{"formula": "Ti3ZrNb2GeSi2", "sg": "Amm2", "xc": "r2SCAN", "density of states within about 0.2 eV of the Fermi energy [states/eV per atom]": 0.366}
{"formula": "tetragonal Au2InBi", "sg": "P4/mmm, tetragonal", "xc": "r2SCAN", "density of states within about 0.2 eV of the Fermi energy [states/eV per atom]": 0.420, "mean magnitude of the group velocity on the Fermi surface [10⁵ m/s]": 10.33}